Calculated properties

r2SCAN meta-GGA predicts that BeCs2O2 [#14] has a formation energy of -1.96 eV/atom. r2SCAN meta-GGA predicts that In3Cu3Y2Gd [#38] has a formation energy of -0.48 eV/atom. r2SCAN meta-GGA gives Zn2Pt8Cr [#12] a formation energy of -0.34 eV/atom. r2SCAN meta-GGA gives GaMg3Ba4 [#123] a formation energy of -0.13 eV/atom. r2SCAN+rVV10 gives BaHfSb2 [R-3m] a formation energy of -0.93 eV/atom. r2SCAN meta-GGA gives Mn3BaAs3 [#176] a formation energy of -0.73 eV/atom. r2SCAN+rVV10 predicts that BiXeF9 [P-1] has a formation energy of -1.43 eV/atom. r2SCAN meta-GGA gives Ni4RhPt [P4/mmm] a formation energy of -0.01 eV/atom.